| compound | space group | system | method | remark | result |
|---|---|---|---|---|---|
| LaPt3Sb | I4mm | (100) surface, 6.2 Å film | HSE06 hybrid DFT | doubtful: it includes the strain energy of another functional's geometry | specific surface energy 1.05 J/m² |
| monoclinic ordered Cs$_{0.4}$Li$_{0.6}$At | #12 | - | HSE06 hybrid DFT | - | a-axis lattice constant 17.29 angstrom; b-axis lattice constant 4.863 angstrom; c 11.32 angstrom |
| trigonal Al$_3$NiPt | #156 | cobalt-on-platinum substitution, 1/6 substitution | optB88-vdW | - | electronic DOS in a window of about ±0.4 eV centered on the Fermi energy 0.263 states/eV per atom |
| WNi2Pt4Cu5 | Cm | - | SevenNet-l3i5 (machine-learned potential) | doubtful: it relaxed to a cell whose proportions differ from the given one's by over 8% | polycrystalline transverse sound velocity 1.933 km/s; elastic Debye temperature θ$_D$ 273.6 K |
| YTaAl | P4/nmm | neutral Y vacancy, 24-atom cell, from the pure elements | rev-vdW-DF2 | - | E$_{form}$ 3.42 eV |
| orthorhombic ordered Rb$_{0.5}$Li$_{0.5}$HBr$_2$ | #23 | - | r2SCAN meta-GGA | - | isotropic shear modulus μ (Hill approximation) 5.84 GPa; E$_{VRH}$ 15.13 GPa; highest zone-center phonon frequency of the computed cell 909.8 1/cm; Poisson's ratio ν$_H$ in the Hill approximation 0.296; longitudinal sound velocity v$_l$ (polycrystalline) 2.533 km/s; polycrystalline transverse sound velocity 1.363 km/s |
| monoclinic CsTe$_2$Ti | #15 | - | sX-LDA | - | highest spin moment of any atom 1.122 Bohr magnetons |
| tetragonal AsAu$_2$O$_8$P | #81 | - | DFT (PBEsol) | - | bulk elastic modulus 56 GPa |
| Cs2AuBr7 | I4/mmm | (100) surface, 11.9 Å film | HSE06 hybrid DFT | - | electron affinity (EA) 4.87 eV |
| tetragonal Ir$_4$NiY$_5$ | #123 | - | DFT (PBEsol) | without LO-TO splitting | maximum zone-center phonon frequency (no LO-TO splitting) 218 1/cm |
| hexagonal AlCu$_3$La$_2$ | #194 | neutral lanthanum antisite on the aluminum site, simulation box of 36 atoms | BEEF-vdW | - | electronic DOS in a window of about ±0.4 eV centered on the Fermi energy 0.670 states/eV per atom |
| tetragonal AsCl$_5$Fr$_2$ | #107 | bromine-on-chlorine substitution (site 2 of 2), 1/20 substitution | r2SCANh | - | computed largest energy gap near the Fermi level 4.088 eV; computed energy separation between the highest filled and lowest empty states 4.088 eV |